Simulation summary

Formula, System, Functional, Remark, std dev of initial-state ΔBE(In 1s) over atomic sites [eV], Minimum initial-state In 1s binding energy shift relative to the mean [eV], "Initial-state E_B,max − ⟨E_B⟩ for the In 1s level of these atoms [eV]"
amorphous In-Ga oxide (In:Ga = 2:1), "48 In atoms, defect-free, quenched sample 8", r2SCAN meta-GGA, not checked against measurements; a learned potential made the glass, 0.28, -0.51, 0.62